Computed values

Formula	Space group	lab value	Method	Result
Re3Fe	P63/mmc	-	DFT (r2SCAN)	density 18.44 g/cm³; energy above competing phases 75 meV/atom; cohesive energy 6.75 eV/atom; states at Fermi level 0.83 per eV per atom
Hf2ZrN4	Pnma	-	r²SCAN+rVV10	density 10.40 g/cm³; energy above competing phases 51 meV/atom; cohesive energy 7.39 eV/atom
ScTe₂	P3̄m1, #164	-	r²SCAN+rVV10	density 5.50 g/cm³; energy above competing phases 160 meV/atom; cohesive energy 4.12 eV/atom; states at Fermi level 0.60 per eV per atom
TlScS2	P63/mmc	-	DFT (r2SCAN)	density 5.61 g/cm³; energy above competing phases -20 meV/atom; cohesive energy 4.60 eV/atom
MgMnB₂O₅	P1̄, #2	-	r²SCAN+U	density 3.35 g/cm³; energy above competing phases 0 meV/atom
SrCu(AsO₄)F	P2₁2₁2₁, #19	-	r²SCAN+U	density 4.99 g/cm³; energy above competing phases 25 meV/atom
ErZn₂	Imma, #74	-	DFT (r2SCAN)	density 8.66 g/cm³; energy above competing phases -48 meV/atom; states at Fermi level 0.48 per eV per atom
NaNb3O8	P21/c	-	DFT (r2SCAN)	density 4.87 g/cm³; energy above competing phases -14 meV/atom; cohesive energy 6.44 eV/atom
AgVS₂	P6₃/mmc, #194	-	DFT (r2SCAN)	density 5.28 g/cm³; energy above competing phases 7 meV/atom; cohesive energy 4.16 eV/atom; states at Fermi level 0.03 per eV per atom
Cu8As	I4/mmm	-	r²SCAN+rVV10	density 9.09 g/cm³; energy above competing phases 21 meV/atom; cohesive energy 3.99 eV/atom; states at Fermi level 0.32 per eV per atom
Li₂CdSnS₄	I4̄, #82	-	DFT (r2SCAN)	density 3.39 g/cm³; energy above competing phases 5 meV/atom; cohesive energy 3.42 eV/atom
Zn2TeS	I-42d	-	r²SCAN+rVV10	density 5.16 g/cm³; energy above competing phases 37 meV/atom; cohesive energy 2.95 eV/atom
Ra2Sc2O5	Pbam	-	DFT (r2SCAN)	density 6.98 g/cm³; energy above competing phases 22 meV/atom; cohesive energy 6.12 eV/atom
V₄W₅Mo₂	C2/m, #12	-	DFT (r2SCAN)	density 13.35 g/cm³; energy above competing phases 10 meV/atom; cohesive energy 6.44 eV/atom; states at Fermi level 0.51 per eV per atom
Sc₂Zn₁₆Ge	R3m, #160	-	DFT (r2SCAN)	density 6.97 g/cm³; energy above competing phases 26 meV/atom; cohesive energy 2.05 eV/atom; states at Fermi level 0.27 per eV per atom
Y2Zn17	R-3m	-	DFT (r2SCAN)	density 7.30 g/cm³; energy above competing phases -11 meV/atom; cohesive energy 2.03 eV/atom; states at Fermi level 0.21 per eV per atom
SrCu(PO₄)F	P2₁2₁2₁, #19	-	r²SCAN+U	density 4.58 g/cm³; energy above competing phases 3 meV/atom
Al2Mo3O12	Pbcn	-	DFT (r2SCAN)	density 3.42 g/cm³; energy above competing phases -28 meV/atom; cohesive energy 5.88 eV/atom
RbBaBr₃	R3c, #161	-	r²SCAN+rVV10	density 3.53 g/cm³; energy above competing phases 84 meV/atom; cohesive energy 3.75 eV/atom
Mn5ZnGa4	P-1	-	DFT (r2SCAN)	density 7.28 g/cm³; energy above competing phases 6 meV/atom; cohesive energy 3.10 eV/atom; states at Fermi level 0.45 per eV per atom
Ba₄Nb₂₅O₄₀	P2/m, #10	-	DFT (PBEsol)	density 6.60 g/cm³; energy above competing phases 14 meV/atom; states at Fermi level 0.17 per eV per atom
GdBO3	C2/c	-	DFT (r2SCAN)	density 6.34 g/cm³; energy above competing phases -76 meV/atom; cohesive energy 7.06 eV/atom
CrBr3	P63/mcm	CrBr3 (R-3): density = 4.68 g/cm³	r²SCAN+U+rVV10	density 4.35 g/cm³; energy above competing phases 37 meV/atom
Ga₂SiTe	I4̄2d, #122	-	r²SCAN+rVV10	density 4.81 g/cm³; energy above competing phases 28 meV/atom; cohesive energy 3.53 eV/atom
Li3BS3	Pnma	-	DFT (r2SCAN)	density 1.68 g/cm³; energy above competing phases -6 meV/atom; cohesive energy 4.01 eV/atom
Cu2MgSiSe3S	Cm	-	r²SCAN+rVV10	density 4.48 g/cm³; energy above competing phases 26 meV/atom; cohesive energy 3.94 eV/atom
LN-type zinc metatitanate	-	ZnTiO3 (R-3): density = 5.16 g/cm³	vdW-DF3-opt2	density 5.18 g/cm³; energy above competing phases 36 meV/atom
K₂CuP	Cmcm, #63	-	r²SCAN+rVV10	density 2.82 g/cm³; energy above competing phases -30 meV/atom; cohesive energy 2.81 eV/atom
InGa₂P₃	Imm2, #44	-	r²SCAN+rVV10	density 4.42 g/cm³; energy above competing phases 15 meV/atom; cohesive energy 3.67 eV/atom
BeP₂ (beryllium diphosphide)	C2/c, #15	BeP2 (phase not stated): density = 2.49 g/cm³	r²SCAN+rVV10	density 2.50 g/cm³; energy above competing phases -214 meV/atom; cohesive energy 4.07 eV/atom
Li₂CdGeS₄	Pmn2₁, #31	-	DFT (r2SCAN)	density 3.18 g/cm³; energy above competing phases -11 meV/atom; cohesive energy 3.49 eV/atom
PbOsO₃	Fd3̄m, #227	-	DFT (r2SCAN)	density 10.70 g/cm³; energy above competing phases 71 meV/atom; cohesive energy 5.02 eV/atom; states at Fermi level 0.47 per eV per atom